Calculated properties

According to r2SCAN on HSE06 geometries, W on the Zr site (W_{Zr}) in monoclinic zirconium(IV) oxide (charge -1, spin 3/2, about C1 symmetry, nucleus: O with 3 Zr at 2.09 to 2.16 Å, 2.76 Å from the atom with the most spin) has a quadrupole coupling eQVzz/h of ¹⁷O of 1.41 MHz and a net spin on the atom (in its Voronoi cell) of 0.055 electrons.

According to rev-vdW-DF2//r2SCAN+rVV10, the reaction N2H4 → NH2* + NH2* (dissociative adsorption) on bare Ni(111) (0.83 nm² cell) (remark: not checked against measurements) has an adsorption energy before reaction (negative if bound) of -1.24 eV and a reaction energy (from the separated reactants to the product) of -2.63 eV.

At the harmonic transition-state theory on RPBE//rev-vdW-DF2 level, the reaction Ir(MeCp)(cod)* → Ir(cod)* + (MeCp)* on Ir(211) precovered with 5.5 H per nm² (1.82 nm² cell, cod: 1,5-cyclooctadiene) (remark: an adsorbate's ring lies on the surface, and has nearly left its metal; may be too fast, as any rise to the separated fragments isn't counted; the reactant is unbound in this method, so this means little) shows a log10 of the forward rate constant in s⁻¹ (200 °C) of 11.8, a log10 of the forward rate constant in s⁻¹ (300 °C) of 11.9 and a log10 of the forward rate constant in s⁻¹ (400 °C) of 11.9.

At the PBE0-D3(BJ)/SMD//B3LYP-D4 level, the aqueous cleavage of the Ge-Ge bond of GeH(GeH3)2-GeH3 (a cluster model of germanium) by acid hydrolysis with H3O⁺ (3 further explicit waters, etchant at 1 mol/L, an alternative to the lowest path found, direct path with no adduct) (remark: this method missed its lab check; ωB97M-V's barriers for Ge and SiGe are far above those from measured etch rates) shows a Gibbs energy barrier at 25 °C (largest rise from the reactants or any minimum reached first) of 194.6 kJ/mol.

According to rev-vdW-DF2//r2SCAN+rVV10, Ge(100)-(2×1):H (one H per dimer atom) with 0.8 O per nm² adsorbed (1.28 nm² cell) (remark: r2SCAN+rVV10 missed its lab check on level shifts) has a shift of the vacuum level from the unmodified surface (against the potential deep in the slab) of 0.01 eV.

According to a collision-limit estimate on CCSD(T)//PBE0-D3(BJ), the gas-phase reaction AlMe2(GeH3) → AlMe2 + GeH3 (remark: not checked against measurements) has a log10 of an upper bound on the high-pressure rate constant in s⁻¹ (200 °C) of -15.1, a log10 of an upper bound on the high-pressure rate constant in s⁻¹ (300 °C) of -9.5 and a log10 of an upper bound on the high-pressure rate constant in s⁻¹ (400 °C) of -5.5.

According to LDA, polar orthorhombic (Pca21) ZrO2 with Er on 6.25% of the cation sites and compensating vacancies on 1.56% of the O sites ((111) film at +2% biaxial strain, one quasi-random Zr30Er2O63 cell, uniform polarization reversal with oxygen crossing the cation planes, through Pbcm) (remark: the same calculation in r2SCAN+rVV10 missed its lab check; real films switch at far lower fields) has an intrinsic coercive field from the path's steepest slope (forward) of 18.4 MV/cm and an intrinsic coercive field from the path's steepest slope (backward) of 16.8 MV/cm.

According to r2SCAN on r2SCAN+rVV10 geometries, the reaction Si-O + H2 → Si-H + H-O of one molecule with one Si-O bond in MgSiO3 (amorphous) (lowest found in a search over such bonds) (remark: the same calculation in r2SCAN+rVV10 missed its lab check on reaction energies; a learned potential made the glass; the search is unsure in glasses with a metal) has a reaction energy (from the free gas and the empty glass, negative if favourable) of 0.46 eV.

According to rev-vdW-DF2, F migration toward the Si-terminated (011) face of PtSi from below (axes b < a < c, the most weakly bound atom of an adsorbed layer of 10.1 F atoms/nm² (8 per cell), with the others left on the surface, from its most stable site up to 2.37 Å deep to that on the surface) (remark: not checked against measurements; the layer reconstructs the surface, and other reconstructions may be lower; metastable, as a structure with a displaced host atom lies lower; a lower minimum on the inner side makes the barrier from there higher; the saddle leads to a state with a displaced host atom; the saddle leads to a state with another adatom moved; not the effective barrier, as the route passes a lower minimum that would trap the atom) has an energy of the saddle point relative to the starting site (without zero-point energy) of 0.13 eV.

According to PBEsol on HSE06 geometries, a complex of Mg on the Al site and a N vacancy defect (Mg_{Al}–Vac_{N}) in wurtzite aluminium nitride (charge +1, spin 1/2, about Cs symmetry, nucleus: Al with 3 N at 1.82 to 1.83 Å, 3.6 Å from the atom with the most spin) (remark: the isotropic part lacks core polarization) has an isotropic ²⁷Al hyperfine coupling a of 0.48 MHz and an axial ²⁷Al hyperfine coupling b (A∥ = a + 2b) of 4.34 MHz.

At the RPBE ΔSCF on r2SCAN+rVV10 geometries level, an F atom (in F3Si; bonded to Si, and to Ta of the surface; one of 2 alike) of reacted SiF4 (split into F3Si (on Ta) and F (on Ta)) on bare Ta(110) (coverage 0.81 per nm²) (remark: its lab check passed, but had no case like this; other products may be lower) shows a core-level F 1s binding energy (from the Fermi level, calibrated to one measured line) of 685.78 eV.

At the r2SCAN level, InSb (space group F-43m) doped with 9.0×10²⁰ cm⁻³ Ge occupying 6.25% of the In sublattice (periodic array of neutral dopants, at the undoped r2SCAN+rVV10 lattice, no spin-orbit coupling) (remark: not checked against measurements; the doped cell's gap is inverted) shows a shift on doping of the lowest level into which the conduction band edge splits of -0.323 eV, a spectral weight of the lowest level into which the conduction band edge splits of 86 %, a shift on doping of the second-lowest level into which the conduction band edge splits of 1.007 eV and a spectral weight of the second-lowest level into which the conduction band edge splits of 11 %.